Computed values

Sc2GeSb2Se7 in P-3m1 by vdW-DF-C09 => theoretical minimum direct energy gap 0.499 eV
BiInSb4Te9, 2D sheet by HSE06@PBE (remark: doubtful) => electron affinity 4.40 eV
hexagonal AuPt in P-6m2, +1% uniaxial strain along [0001], other dimensions held by r²SCAN => mean NN distance 2.803 Å, shortest bond length from Au to its first coordination sphere 2.803 Å, maximum first-shell bond length around gold 2.927 Å
CoPd3GeSi3 in Pm, at 8 GPa by PBE => cell volume per atom 13.9 A^3/atom
tetragonal HfO6Sr2Zr in P4/mcc by PBEsol (remark: doubtful) => hole effective mass mh* harmonically averaged over directions 0.901 m_e
rh-diindium trioxide, -1% biaxial strain in the (11-20) plane by PBE+D3(BJ) => theoretical bandgap energy 0.94 eV [experiment: unstrained In2O3 (corundum (α), R-3c): optical gap = 3.7 eV]
orthorhombic CdO3Sn2 in Cmme by rev-vdW-DF2 => theoretical density 6.232 g/cc, mean NN distance 2.201 Å, a-axis length 5.515 Å, cell length b 16.64 Å, c-axis length 4.620 Å, average Cd-site bond length (4 nearest neighbors) 2.264 Å
L12 Cu3Pd in Pm-3m by r²SCAN => Poisson's ratio νH in the Hill approximation 0.359, speed of sound (longitudinal, polycrystalline) 4.883 km s⁻¹, polycrystalline transverse sound velocity 2.291 km s⁻¹, ΘD (elastic) 331.3 K [experiment: Cu3Pd (disordered fcc (A1), Fm-3m): Debye temperature = 323 K (calorimetric)]